Computed values

| compound | symmetry | case | theory | remark | E_form [eV] |
|---|---|---|---|---|---|
| Si2GeSn | P3m1 | neutral Sn-on-Ge antisite (next to 1 Si and 3 Sn), 36-atom cell, from the pure elements | r2SCAN | - | 0.62 |
| YMnGeO5 | P-1 | Mn_Ge⁰, 32-atom cell, from the pure elements | PBEsol | - | 0.81 |
| FePd2O6 | - | Pd_Fe⁰ in a sheet, 36-atom cell, from the pure elements | PBEsol | doubtful | 2.16 |
| ordered Ga0.6Al0.4As0.8Sb0.2 | Cm | Vac_Ga⁰ (site 3 of 3), 30-atom cell, from the pure elements | PBEsol | - | 2.46 |
| ordered Ta0.5Nb0.5P | Pc | Vac_Nb⁰ (site 2 of 2), 32-atom cell, from the pure elements | r2SCAN | - | 4.76 |
| Pd2ZnIn | Fm-3m | neutral Zn vacancy, 32-atom cell, from the pure elements | PET-OMAD-S (machine-learned potential) | - | 1.30 |
| FrNa2Cu3P2 | R-3m | Vac_P⁰, 32-atom cell, from the pure elements | r2SCAN | - | 3.24 |
| In4As3Sb | P1 | neutral O interstitial, 32-atom cell, from the pure elements | PBEsol+D3(BJ) | doubtful: it includes the strain energy of another functional's geometry | -1.18 |